First-principles data

[DFT-r2SCAN] diamond cubic Si, Bi_Si-C_Si complex, charge -1, Cs but nearly C3v symmetry, local vibrational mode: the 2nd highest of 2: mode frequency (harmonic) = 737 cm-1, harmonic wavenumber for a supercell of 64 lattice sites with single-k-point sampling = 701 cm-1, harmonic vibrational wavenumber after ¹²C → ¹³C isotopic substitution of the defect's C = 714 cm-1, ω_harm (²⁸Si → ³⁰Si at one Si 1.90 Å from defect C) = 735 cm-1